La2PdGa (P4/mmm) / PBEsol+DMFT / largest persistent d-electron local moment in the paramagnet: 0.017 Bohr magnetons / max. instantaneous d moment: 0.739 Bohr magnetons / quasiparticle mass enhancement: 1.004
Ca2VO4 (I4/mmm, #139) / PBEsol+DMFT / largest persistent d-electron local moment in the paramagnet: 0.624 Bohr magnetons / max. instantaneous d moment: 1.571 Bohr magnetons / quasiparticle mass enhancement: 1.999
CrFeCoSn (F-43m, #216) / PBEsol+DMFT / largest persistent d-electron local moment in the paramagnet: 2.861 Bohr magnetons / max. instantaneous d moment: 3.332 Bohr magnetons
Pd2P (Fm-3m), on the lattice of Cu2P / PBEsol+DMFT / largest persistent d-electron local moment in the paramagnet: 0.015 Bohr magnetons / max. instantaneous d moment: 0.803 Bohr magnetons / quasiparticle mass enhancement: 1.032
NiGa2Se4 (I-4) / PBEsol+DMFT / largest persistent d-electron local moment in the paramagnet: 0.596 Bohr magnetons / max. instantaneous d moment: 1.086 Bohr magnetons / quasiparticle mass enhancement: 1.715
ordered Ta0.5Nb0.5W (Fm-3m, #225) / PBEsol+DMFT / largest persistent d-electron local moment in the paramagnet: 0.000 Bohr magnetons / max. instantaneous d moment: 1.700 Bohr magnetons / quasiparticle mass enhancement: 1.016
TiTa7 (P4/mmm), on the lattice of TiMo7 / PBEsol+DMFT / largest persistent d-electron local moment in the paramagnet: 0.223 Bohr magnetons / max. instantaneous d moment: 1.624 Bohr magnetons / quasiparticle mass enhancement: 1.040
double perovskite Ba2FeWO6 (Fm-3m, #225) / PBEsol+DMFT / largest persistent d-electron local moment in the paramagnet: 3.828 Bohr magnetons / max. instantaneous d moment: 3.859 Bohr magnetons